{"compound": "a-Si₃N₄ surface bearing 4.3 NH₂ groups and 4.3 NH groups per nm²", "system": "reaction N-H* + Ru(EtCp)(dmpd) → N-Ru(EtCp)* + Hdmpd (Ru(EtCp)(dmpd) = (2,4-dimethylpentadienyl)(ethylcyclopentadienyl)ruthenium) at a full inhibitor layer of acetic acid (bound by AcOH + NH2* → C2H3O2* + NH3; 4.3 per nm²), 1.16 nm² cell, gas at 10 Pa", "method": "transition-state theory on HSE06-D3(BJ)//r2SCAN+rVV10", "remark": "not checked against measurements; from a constrained structure, not a true saddle; its edge-sharing tetrahedra may be unusually reactive; one patch of a glass that a learned potential made; the slab has a lower form; with estimated vibrations", "Arrhenius activation energy of the surface reaction starting from the adsorbed state at 250 °C [eV]": 3.18, "decadic logarithm of the rate coefficient in s⁻¹ for reaction out of the adsorbed state at 250 °C": -16.4, "decadic logarithm of the reverse reaction rate constant, k in s⁻¹, at 250 °C": -0.7, "log10 of the reaction probability per impingement at T = 250 °C": -26.7}
{"compound": "substitutional nitrogen impurity (N_O) in amorphous InGaZnO₄", "system": "at an O site originally bonded to Ga at 1.85 Å, Ga at 1.86 Å, Zn at 2.11 Å, Fermi level at the conduction band minimum, against ½N2 and ½O2", "method": "DFT-HSE06", "remark": "a learned potential made the glass; not checked against measurements, and a related check on crystals missed; one site in one model; includes a lasting rearrangement of the glass", "defect formation energy E^f[X^q] for q = +1 [eV]": 5.16}
{"compound": "Al₂O₃ on (0001)-oriented Al₀.₂₅Ga₀.₇₅N", "system": "O atom (bonded to 3 Al at 1.81 to 1.97 Å; 3.2 Å into the amorphous Al2O3 from the interface at the N face (000-1) of Al0.25Ga0.75N) in a stack", "method": "r2SCAN ΔSCF on HSE06 geometries", "remark": "atoms' shifts narrowly missed their lab check; one small model of the interface; the glass has partly ordered", "O 1s core-level shift with respect to the mean binding energy in the a-Al₂O₃ interior [eV]": -0.41}
{"compound": "an O vacancy with added H near the interface of amorphous HfO2 on amorphous In2O3", "system": "5.4 Å into the amorphous HfO2 from interface 1", "method": "DFT-r2SCAN", "remark": "one site in one model; a nearby site is lower; a lower state of another sort isn't counted; a lower structure may be missing; the passivant doesn't stay bonded at the defect; includes a wider rearrangement of the stack; not checked against measurements", "binding energy E_b referenced to an isolated H atom, positive for a bound state, for the Fermi level at the valence band maximum of amorphous In₂O₃ [eV]": 5.69, "energy released on binding a free H atom, with the Fermi level at mid-gap of amorphous In₂O₃ [eV]": 5.13, "hydrogen binding energy (positive when bound, relative to the free atom) for E_F at the bottom of the conduction band of amorphous In₂O₃ [eV]": 4.57}